Simulation summary

In at the Σ17 (530)[001] symmetric tilt grain boundary in bcc Mo (one solute atom per 0.87 nm²) was studied in DFT (r2SCAN) (remark: only its sign was checked against measurements), where its Rice-Wang change in the work of separation per solute atom (negative if embrittling) (solute at its most stable site on either fracture surface) equals -2.05 eV and its change in the work of separation per area (solute at its most stable site on either fracture surface) equals -0.38 J/m². Within LAK on r²SCAN geometries, a Ga atom (bonded to 4 O at 1.79 to 1.87 Å) in a-Ga₂O₃ (melt-quench model no. 7, without defects) (remark: such values missed their lab check; a learned potential made the glass) is found to have a quadrupole coupling C_Q of ⁷¹Ga of -19.2 MHz. Pt(CH3)3Cp adsorbed on Si-terminated PtSi(011) (axes b < a < c) precovered with 17.7 Pt per nm² (1.58 nm² surface supercell) was studied in RPBE//rev-vdW-DF2 (remark: the same calculation in rev-vdW-DF2 missed its lab check on clean surfaces), where its formation energy (against Pt(CH3)3Cp(g)) equals -0.09 eV. Within RPBE, F diffusion along the coincidence interface of Rh(111) with bcc Ta(110) (near-coincidence match 6:5, rotated through 19.5°, Ta layer strained in plane by -0.4% and -2.4%) (remark: the same calculation in r2SCAN missed its lab check; an idealized interface; the defect probably lies lower away from the interface) is found to have a migration barrier of the interstitial F (along [-101]) of 0.00 eV and a migration barrier of the interstitial F (along [1-21]) of 2.07 eV. Within DFT (r2SCAN), an O atom (bonded to 1 In and 2 Ga; to 2 In and 2 Ga without the defect; 3.01 Å from the defect) at an O vacancy holding one H (charge -1; as H on metal; the missing O was bonded to 3 In; nearest metals In at 1.8 Å, In at 2.3 Å, In at 2.5 Å, Zn at 2.9 Å and Ga at 3.0 Å) in non-crystalline In–Ga–Zn oxide with [In]:[Ga]:[Zn] = 2:3:1 (remark: such values missed their lab check; a learned potential made the glass; metals trap two of the electrons, and in HSE06 such forms are almost never as stable as charge +1) is found to have a quadrupole coupling C_Q of ¹⁷O of 5.97 MHz and a field-gradient asymmetry η of 0.25. The reaction N(surface) + H2O(g) + 1/2 H2(g) → O(surface) + NH3(g) on initially clean NbN(100) with 10.3 nm⁻² N exchanged for O (surface unit cell of 0.78 nm²) was studied in rev-vdW-DF2//r²SCAN+rVV10 (remark: not checked against measurements; a rebuilt layer, which a real surface needn't reach), where its mean reaction energy (from zero up to this coverage) equals -0.32 eV and its mean reaction energy (from 7.7 per nm² up to this coverage) equals -0.43 eV. Within r²SCAN-D4//ωB97X-D3(BJ), the gas-phase ion-pair formation e⁻ + InMe2(iPr-amd) → InMe2⁺ + iPr-amd⁻ + e⁻ (iPr-amd: N,N'-diisopropylacetamidinato) (remark: not checked against measurements) is found to have a thermochemical threshold energy at 0 K of 7.62 eV. Within r²SCAN+rVV10, a top Ga atom (originally bonded to 5 F) carrying 2 H (the surface has 2 F fewer) on GaF₃(011̄2) at its fivefold site (surface unit cell of 2.01 nm²) (remark: a state may be metastable) is found to have a Bader charge of the Ga atom of 1.80 e, a total Bader charge of the ligands of -0.73 e, an outward displacement of the Ga atom of 0.39 Å, a length of the Ga atom's shortest bond to the surface of 1.92 Å and a number of the Ga atom's remaining bonds to the surface of 4. Within LDA on r²SCAN+rVV10 geometries, a shorted capacitor of wurtzite AlN (0001) between Ru(0001) electrodes (8 cation planes thick, hcp Ru strained to fit the film, abrupt single-domain model, with 1 N added for each outermost cation at its top interface, polarized away from the top interface) (remark: not checked against measurements) is found to have an out-of-plane electric field in the film (negative if it opposes the polarization) of -0.4 MV/cm. a 4-atom Mg cluster on Co(0001) (lowest form found, unreacted with the surface) was studied in r²SCAN+rVV10 (remark: this method missed its lab check; a larger cell may hold a lower, longer shape; the program warned about an electronic state), where its energy to detach one atom as an isolated adatom equals -0.12 eV. Within r²SCAN+rVV10 on rev-vdW-DF2 geometries, an ordered monolayer of the phosphonic acid C6H6F9O3P (R-PO(OH)2 → RPO3H* + ½ H2, R = 1H,1H,2H,2H-perfluorohexyl) on (0001) face of bare ruthenium (surface density 2.27 molecules per nm², 1 in each cell) (remark: not checked against measurements) is found to have a reaction energy per molecule (from the uncoated surface and the gas, negative if favourable) of -2.33 eV and a work function of the uncoated surface of 5.16 eV. A Ga atom (bonded to 4 O; 3.40 Å from the defect) at an O vacancy with one H 2.2 Å away (charge -1; as H on metal; the missing O was bonded to 1 Ga and 3 Zn; the metals nearest to the vacant site are Ga at 1.5 Å, Zn at 1.7 Å, Zn at 1.8 Å, Zn at 2.0 Å and Ga at 3.3 Å) in amorphous ternary oxide containing gallium and zinc in a mole ratio of 1 to 1 was studied in LAK on r²SCAN geometries (remark: such values missed their lab check; a learned potential made the glass; metals trap two of the electrons), where its quadrupole coupling C_Q of ⁷¹Ga equals -18.1 MHz. the reaction HF* → F* + H* on RuAl(110) was studied in non-spin-polarized r²SCAN+rVV10//rev-vdW-DF2 in VASP (remark: the same calculation in rev-vdW-DF2 missed its lab check; these minima needn't be the lowest), where its forward barrier from the local minimum just before the transition state equals 0.179 eV and its reverse barrier from the local minimum just after the transition state equals 1.732 eV. Within r²SCAN+rVV10, Ru(EtCp)2 adsorbed on GaN(0001), with OH on three in four of the top Ga atoms and H2O on the rest (adsorbed as the whole molecule, 0.95 per square nanometre) (remark: the slab has an unscreened polarization field; the surface is metastable, as it has a lower form) is found to have a net Bader charge on the adsorbate of 0.01 e and a vacuum level shift on adsorption of -0.14 eV. Within rev-vdW-DF2, HCO adsorbed on Rh(111) precovered with 1.3 hfac per nm² (1.57 nm² cell, hfac: hexafluoroacetylacetonate) is found to have a net Bader charge on the adsorbate of -0.33 e, a work function change on adsorption of -0.04 eV and a highest harmonic wavenumber of the adsorbate of 2875 cm-1. Within DFT (r2SCAN), a Zn atom (bonded to 4 O; 2.89 Å from the defect) at an O vacancy (charge 0; the missing O was bonded to 2 In and 1 Zn; nearest metals In at 1.6 Å, Zn at 1.6 Å, In at 2.1 Å, Zn at 2.9 Å and Zn at 3.2 Å) in amorphous In-Zn oxide (In:Zn = 1:2) (remark: such values missed their lab check; a learned potential made the glass) is found to have a quadrupole coupling C_Q of ⁶⁷Zn of -19.6 MHz and a field-gradient asymmetry η of 0.77.